Calculated properties

crystal & space group & system & measured & functional & remark & result \\
\hline
famatinite Cu3SbS4 & - & -0.5% uniaxial strain parallel to [001] & unstrained Cu3SbS4 (famatinite, I-42m): band gap = 0.74 eV (298 K) & HSE & doubtful & calculated band gap E_g 0.46 eV \\
Al5Sb3Se3 & Pmm2 & - & - & r²SCAN & - & ΔE_f -0.56 eV per atom \\
MnIn2AlO6 & R3 & - & - & GGA-PBEsol & - & ΔE_f -1.95 eV per atom \\
V2FeGa & Ama2 & - & - & AM05 & - & electronic DOS in a window of about ±0.2 eV centered on the Fermi energy 0.641 states/eV per atom \\
MgLa2SiO6 & R-3 & (0001)-plane biaxial strain: -2.4% & - & GGA-PBEsol & - & directionally averaged hole effective mass (harmonic mean) 1.708 m_0; ΔE vs. the undeformed cell 15.59 meV/atom; half-trace of the in-plane stress tensor (compression negative) -9.531 GPa \\
Co2ZrSi2 & I4/mmm & - & - & HSE & - & bulk modulus 206 GPa \\
TaNi6Ga & P4/mmm & - & - & HSE & - & electronic DOS in a window of about ±0.2 eV centered on the Fermi energy 0.130 states/eV per atom \\
RuW3Ni2Co2Al8 & Fmmm & - & - & r2SCAN+rVV10 & - & volume per atom 13.0 Å3/atom \\
CuTiF6 & P-31c & - & - & SevenNet-l3i5 (machine-learned potential) & - & ΔE_f -2.70 eV per atom \\
Ru3Ni2Cu & P4mm & - & - & vdW-DF-C09 & doubtful: it includes the strain energy of another functional's geometry & ΔE_f 0.19 eV per atom \\
MgHgGe2P4 & I-4 & -1.2% uniaxial strain along [001] & - & r²SCAN & - & CBM effective mass 0.14 m_0 \\
MgZnSSe & Pm & (001)-plane biaxial strain: -0.8% & - & HSE & - & calculated band gap E_g 3.13 eV \\
FeIn3 & P4_2/mnm & - & - & r2SCAN-L & doubtful: it includes the strain energy of another functional's geometry & ΔE_f 0.08 eV per atom \\
Ga5N2P2Sb & I-4m2 & - & - & PET-OMat-S (machine-learned potential) & - & lowest optical-branch frequency at the BZ center (negative for an imaginary mode) 53.29 cm-1 \\
FeCo2Pb & Fm-3m & lattice fixed to that of FeCo2Ga & - & GGA-PBEsol & - & total magnetic moment per atom 1.20 μB per atom \\
NbSeS & R-3m & - & - & rMS-RPBEl & - & electronic DOS in a window of about ±0.2 eV centered on the Fermi energy 0.617 states/eV per atom \\
TiAg2Al & Fm-3m & - & - & LDA & doubtful: it includes the strain energy of another functional's geometry & ΔE_f -0.13 eV per atom \\
Rb2CoF4 & I4/mmm & -2% uniaxial strain parallel to [110] & - & GGA-PBEsol & - & electronic DOS in a window of about ±0.2 eV centered on the Fermi energy 0.729 states/eV per atom; spin polarization P close to the Fermi level -99.99 %; highest spin moment of any atom 2.671 Bohr magnetons; ΔE vs. the undeformed cell 1.591 meV/atom; uniaxial stress σ (positive in tension) -1.434 GPa \\
GaAlPAs & P3m1 & (0001)-plane biaxial strain: -1.5% & - & GGA-PBEsol & without LO-TO splitting & highest optical phonon frequency at Γ 434 cm-1 \\
RbAlSe2O8 & P-3m1 & at 8 GPa & - & GGA-PBEsol & - & CBM effective mass 0.50 m_0 \\
CoNiAgCu & Pmm2 & -1% uniaxial strain along [001] & - & r²SCAN & - & calculated band gap E_g 0.00 eV \\
CaMgV4O10 & Amm2 & - & - & r2SCAN+rVV10 & - & total magnetic moment per atom 0.25 μB per atom \\
CaTa2Sb2O11 & Cm & - & - & SevenNet-0 (machine-learned potential) & - & lowest optical-branch frequency at the BZ center (negative for an imaginary mode) -106.6 cm-1 \\
CsMnVF6 & P-31c & - & - & HSE & - & total magnetic moment per atom 0.78 μB per atom \\